Task: estimate the PBEsol result for Si: the Si(001) surface with 1 Al, 2 O and 1 H added, structure 74ff8f.
Answer: net change in energy since the start 0.86 eV